DFT results

| Crystal | Functional | Result |
|---|---|---|
| trigonal calcium magnesium nitride (0001)/β-YSF(0001) heterostructure | r2SCAN+rVV10 with HSE06 band edges | Ev(CaMg₂N₂) - Ev(YSF) 1.60 eV; Ec(CaMg₂N₂) - Ec(YSF) 1.37 eV |
| rhombohedral Ge₄As₂Te₇(0001)/cubic boron nitride (110) heterostructure | r2SCAN+rVV10 with HSE06 band edges | Ev(Ge₄As₂Te₇) - Ev(BN) 3.31 eV; Ec(Ge₄As₂Te₇) - Ec(BN) -2.31 eV |